DFT results

With DFT (r2SCAN), we obtain for the point defect Se_P (site 2 of 5) in monoclinic B₆P₅As (space group No. 8) (1-in-10 replacement) a substitution energy of 2.5 eV. With HSE03, we obtain for rhombohedral Pt₃Ni (space group No. 166) a theoretical band gap of 0.0 eV. With SOGGA11, we obtain for the neutral point defect Ce_Ni in hexagonal CeNi₂Al₃ (space group No. 191) (36-atom supercell, referenced to the pure elements) (remark: doubtful: it includes the strain energy of another functional's geometry) a formation energy of 3.3 eV. With PET-OMAD-S (machine-learned potential), we obtain for the (010) face of monoclinic Cd₂HgSeTe₂ (space group No. 8) (9.0 Å thin film) a surface energy of 0.2 J/m². With LAK, we obtain for the (110) face of orthorhombic MgHN (space group No. 40) (3.5 Å thin film) an ionization potential of 4.8 eV. With PET-OMat-S (machine-learned potential), we obtain for monoclinic Ag₂Al₂Se₃S (space group No. 5) a volume of 24 Å³ per atom. Calculations on the (100) surface of Rb2RuCl5Br (space group I4mm) (7.0 Å film) with DFT-PBEsol yield a density of states within about 0.2 eV of the Fermi level of 0.706 states/eV per atom, a spin polarisation near the Fermi level of -99.99 % and a largest spin moment on one atom of 1.296 μB. Calculations on Hf3Zr3C2P2 (space group Cm) with r²SCAN+SOC (remark: doubtful: it includes the strain energy of another functional's geometry) yield an energy of mixing from Zr3CP and Hf3CP in the Cmcm structure of 1.688 meV/atom. Calculations on Fe substituting for Ir in Ca2RuIrSn4 (space group Amm2) (1 in 4) with r²SCAN+rVV10 yield a density of states within about 0.4 eV of the Fermi level of 0.439 states/eV per atom, a spin polarisation near the Fermi level of -3.41 %, a net spin moment of the cell of 2.344 μB and a largest spin moment on one atom of 2.631 μB. Calculations on Co substituting for Ca in CaV2O5 (space group P21/m) (1 in 4) with BLYP (remark: doubtful: the moment doesn't fit the electron count, so bands are partly filled on this k-mesh) yield a theoretical widest gap near the Fermi level of 0.571 eV and a theoretical gap between filled and empty levels of 0.030 eV. Calculations on the (001) surface of CdHg2SeO6 (space group P-1) (13.9 Å film) with r²SCAN+rVV10 yield a surface energy of 0.4 J/m². Calculations on the (001) surface of NaScGe2O6 (space group C2/c) (5.3 Å film) with DFT (r2SCAN) yield an ionization potential of 6.3 eV. Calculations on the (112̄0) face of trigonal CdZn₂Se₃ (space group No. 156) (8.2 Å thin film) with DFT (r2SCAN) yield an electron affinity of 3.9 eV. With TPSS, we obtain for the (001) face of α-cristobalite beryllium fluoride (space group No. 92) (8.3 Å thin film) an electron affinity of 2.1 eV. Calculations on In4AsNSb2 (space group Pm) with DFT (r2SCAN) yield a mean distance from As to its 4 nearest neighbours of 2.624 Å and a mean distance from N to its 4 nearest neighbours of 2.280 Å. With HISS, we obtain for the (010) face of orthorhombic CsRbAuP (space group No. 40) (11.4 Å thin film) a work function of 2.1 eV. With DFT (r2SCAN), we obtain for the point defect Cl_C in Ti₂AlC MAX phase (space group No. 194) (1-in-8 replacement) a substitution energy of 1.7 eV. With DFT-PBEsol, we obtain for the (110) face of cubic NiAlGe (space group No. 216) (5.9 Å thin film) a work function of 4.7 eV. Calculations on rhombohedral InAl₂B₂As₅ (space group No. 160) with PET-OMAD-S+D3(BJ) (machine-learned potential) yield a shear modulus (Hill average) of 38.97 GPa, a Young's modulus (Hill average) of 100.7 GPa, an elastic constant C11 of 121.7 GPa, an elastic constant C12 of 50.00 GPa, an elastic constant C13 of 50.29 GPa and an elastic constant C33 of 196.5 GPa. With PET-OMat-S (machine-learned potential), we obtain for the neutral point defect V_Ge (site 1 of 2) in monoclinic Ge₄HfSnO₈ (space group No. 10) (42-atom supercell, referenced to the pure elements) a formation energy of 1.8 eV. With hybrid DFT (HSE06), we obtain for the point defect Sn_Nb in tetragonal NbW₃ (space group No. 131) (1-in-8 replacement) a substitution energy of 1.3 eV. Calculations on Sb substituting for S (site 6 of 8) in Ta2WVS8 (space group P3m1) (1 in 24) with rVV10 yield a substitution energy of 2.7 eV. With hybrid DFT (HSE06), we obtain for rhombohedral Ta₂Mo₃ (space group No. 166) a theoretical band gap of 0.0 eV. With DFT (LDA), we obtain for the (110) face of tetragonal Ca₂LaCu (space group No. 99) (5.1 Å thin film) a density of states within about 0.2 eV of the Fermi level of 0.993 states/eV per atom.